First-principles data

gaseous iPrNH2⁺, doublet, cation of: isopropylamine by ωB97X-D3(BJ) -> Hirshfeld spin population on the NH2 group 0.74